Computed values

Au<sub>4</sub>LaGe<sub>3</sub> (P4/mmm, #123) was studied in r²SCAN, where its density equals 11.62 g/cm3, its mean nearest-neighbour (NN) spacing equals 2.673 Å, its lattice parameter a equals 4.538 Å, its unit-cell edge length c equals 7.938 Å and its average distance from the Ge site to its first coordination shell equals 2.631 Å.
Within PET-OMat-S (machine-learned potential), FeBi2F8 (C2/m) (+1% biaxial strain in the (001) plane) is found to have an E(ε) − E(0) of 1.047 meV/atom and a ⟨σ<sub>∥</sub>⟩ (tension positive) of 1.100 GPa.
Within PET-OMAD-S (machine-learned potential), Hf2W7 (P-3m1) (-3% biaxial strain in the (0001) plane, other dimensions held) is found to have an E(ε) − E(0) of 52.09 meV/atom and a ⟨σ<sub>∥</sub>⟩ (tension positive) of -18.12 GPa.
Within MACE-MPA-0 (machine-learned potential), Au3Al (Immm) (remark: doubtful: it relaxed to a cell whose proportions differ from the given one's by over 8%) is found to have an atomic volume of 17.3 A^3/atom.